## tetragonal Al5CoTi (P4/mmm), neutral cobalt-on-aluminum antisite defect (11-fold site), periodic cell with 28 atoms
DFT-r2SCAN results
DOS within ~0.4 eV of E_F: 0.441 states/eV per atom

## trigonal Ba3O9Ru2Zn (P-3m1), rhodium replacing ruthenium, 1/4 substitution
DFT-PBEsol results
DOS within ~0.4 eV of E_F: 0.610 states/eV per atom

## Hf2CoGe2 (Cmmm)
SG4 results
DOS within ~0.4 eV of E_F: 0.477 states/eV per atom

## tetragonal Co2Fe13Pt (P4/mmm), nickel replacing iron (site 4 of 4), dopant: Ni, 7.69%
DFT-PBEsol results
DOS within ~0.4 eV of E_F: 0.860 states/eV per atom
spin polarization near the Fermi level: -27.44 %
net spin magnetisation per cell: 35.54 Bohr magnetons
maximum spin magnetic moment on a single atom: 2.684 Bohr magnetons